Calculated properties

[HSE06 (partly with r2SCAN force constants) + T-matrix and Boltzmann transport] zinc-blende GaAs [F-43m], Bi on Ga's site, neutral, 1e20 defects/cm³ (remark: the same calculation in r2SCAN missed its lab check; from a small supercell, whose images affect the defect strongly): mean defect-induced phonon scattering rate at 0.5 THz = 0.26 ns⁻¹, mean defect-induced phonon scattering rate at 1 THz = 17 ns⁻¹, mean defect-induced phonon scattering rate at 1.5 THz = 74 ns⁻¹, mean defect-induced phonon scattering rate at 2 THz = 88 ns⁻¹, mean defect-induced phonon scattering rate at 3 THz = 55 ns⁻¹, mean defect-induced phonon scattering rate at 4 THz = 13 ns⁻¹
[r2SCAN+rVV10//rev-vdW-DF2] the reaction CH3N* → CH2N* + H* on Ru(0001) (remark: not checked against measurements): ΔE_rxn (species adsorbed separately) = -0.13 eV
[r2SCAN with semicore states] underdense amorphous InGaZnO4 of density 5.53 g/cm³, O atom (bonded to 1 In and 2 Ga at 1.85 to 2.15 Å), no defects, quench #3 (remark: such values missed their lab check; a learned potential made the glass): ¹⁷O quadrupole coupling constant (C_Q) = 5.48 MHz
[rev-vdW-DF2] the reaction Ir(CH3C(O)CHC(CH2)O)(acac)* → Ir(acac)* + CH3C(O)CHC(CH2)O* on Si-terminated IrSi(011) (axes b < a < c), acac: acetylacetonate (remark: the barrier may be too low, as DFT didn't follow the whole path; the barrier may be far too high, as the path may not begin at the reactant's lowest pose): breaking Ir-O bond distance at the TS = 3.50 Å, transition-state imaginary-mode wavenumber with immobile slab atoms, sign dropped = 32 1/cm, total net Bader charge of the adsorbed species in the TS geometry = -2.30 e, ZPE correction to Ea,fwd = 0.02 eV
[HSE06-D3(BJ)//r2SCAN+rVV10] amorphous TiO2 surface bearing 4.1 OH groups per nm², reaction O-H* + hexyne → O-(hexyne·H)* (hexyne = 3-hexyne), simulation cell cross-section 1.46 nm² (remark: r2SCAN+rVV10 missed its lab check on barriers; one patch of a glass that a learned potential made; the saddle may be that of another motion): ETS − EIS, with the adsorbed state as initial state (IS) = 1.17 eV, ETS relative to the separated reactants = 0.09 eV
[scalar-relativistic CCSD(T)] neutral Li atom interacting with a neutral Ne atom in vacuum, lowest electronic state found, relative to the separated-atom limit (remark: not checked against measurements): interaction potential at an internuclear distance of 1.2 Å = 3.447 eV, interaction potential at an internuclear distance of 1.3 Å = 2.107 eV, interaction potential at an internuclear distance of 1.4 Å = 1.314 eV, interaction potential at an internuclear distance of 1.5 Å = 0.847 eV, interaction potential at an internuclear distance of 1.6 Å = 0.571 eV, interaction potential at an internuclear distance of 1.8 Å = 0.313 eV
[transition-state theory on HSE06-D3(BJ)//r2SCAN+rVV10] amorphous SiO2 surface bearing 4.1 OH groups per nm², MoO2Cl2 adsorbed on a full inhibitor layer of dichlorodimethylsilane (bound by SiMe2Cl2 + H* → SiC2H6Cl* + HCl; 2.8 per nm²), 1.45 nm² supercell, gas pressure 10 Pa (remark: not checked against measurements; one patch of a glass that a learned potential made; the slab has a lower form; with estimated vibrations): log10 of the equilibrium fractional coverage of the molecular (non-dissociated) precursor state at 400 °C, ignoring its reactions = -9.1
[harmonic transition-state theory on rev-vdW-DF2] Al(C2H5)3Cl(ads) → Al(C2H5)3(ads) + Cl(ads) on RhAl(110) with mixed Al/Rh termination (remark: this method missed its lab check on barriers; the barrier may be too low, as DFT didn't follow the whole path): log10(kf/s⁻¹) at 200 °C = 10.0, log10(kf/s⁻¹) at 300 °C = 10.6, log10(kf/s⁻¹) at 400 °C = 11.0, log10 of the reverse rate coefficient in s⁻¹ per surface site at 300 °C, for unit coverages of the reacting species = 5.7